DFT results

crystal & symmetry & functional & remark & enthalpy of mixing ΔH_mix from the P212121 end members BaGeO3 and BaSiO3 [meV per atom] \\
\hline
Ba4Si3GeO12 & P1 & r2SCAN0 & doubtful: it includes the strain energy of another functional's geometry & 2.281 \\